First-principles data

| compound | theory | remark | result |
|---|---|---|---|
| single fluorine atom on a suspended graphene membrane with one carbon atom missing | r2SCAN+rVV10 | barely checked against measurements | deepest-site energy with respect to the adsorbed atom on the undefected layer -2.91 eV |
| one In atom on a free-standing trigonal-prismatic (1H) WSe2 monolayer missing two adjacent Se atoms from its upper face | RPBE on r2SCAN+rVV10 geometries | the same calculation in r2SCAN+rVV10 missed its lab check | energy change from an adatom on the pristine sheet to the most stable site -1.10 eV |